Simulation summary

HSEsol run on Hf2CSn [R3m], (11-20) surface, 4.9 Å film (remark: doubtful: it includes the strain energy of another functional's geometry) finished: surface energy = 2.34 J/m²
SevenNet-l3i5 (machine-learned potential) run on Ru2CoAl3 (101) surface [No. 123], d_slab = 11.1 Å finished: surface energy = 2.42 J/m²
HSE06 run on LaOsGe3 (100) surface [No. 107], d_slab = 4.4 Å (remark: doubtful: it includes the strain energy of another functional's geometry) finished: surface energy = 1.30 J/m²
HSE06 run on Sc6Ru5Sn [Immm], (001) surface, 20.3 Å film (remark: doubtful: it includes the strain energy of another functional's geometry) finished: surface energy = 2.37 J/m²
MACE-MPA-0 (machine-learned potential) run on YScO4 (010) surface [No. 8], d_slab = 8.9 Å finished: surface energy = 1.11 J/m²
MACE-MPA-0 (machine-learned potential) run on Hf3MoRu2 (110) surface [No. 123], d_slab = 11.4 Å finished: surface energy = 2.14 J/m²
HSE06 run on MnCoAlB2 (010) surface [No. 38], d_slab = 8.7 Å (remark: doubtful: it includes the strain energy of another functional's geometry) finished: surface energy = 3.13 J/m²
HISS run on ScTi2PtN (100) surface [No. 140], d_slab = 11.4 Å (remark: doubtful: it includes the strain energy of another functional's geometry) finished: surface energy = 2.19 J/m²